formula, symmetry, case, method, mean surface energy [J/m²], mean tensile surface stress averaged over directions [N/m]
TiRhIrZn, F-43m, "(100) surface, ending in RhIr over TiZn and, on the other side, ending in TiZn over RhIr", r²SCAN, 2.84, 2.6
Ag3HfSc4, "P4/mmm, #123", "(001) surface plane, top layer Sc, then Ag and Sc and, on the other side, top layer Ag, then Sc", r²SCAN, 1.33, 0.8
HfNi5, F-43m, "(100) surface, ending in Ni over 2 Ni and, on the other side, ending in 2 Ni over Hf", r²SCAN, 2.47, 1.9
GaRu2V, "Fm-3m, #225", "(111) surface plane, top layer a half layer of Ru, then V and, on the other side, top layer a half layer of Ru, then Ga", r²SCAN, 3.15, 2.2